DFT-r2SCAN run on SmTaO4 (C2/c) finished: electron effective mass m* = 1.30 m0
DFT-r2SCAN run on Co4Rh (I4/m) finished: volume per atom = 11.6 A^3/atom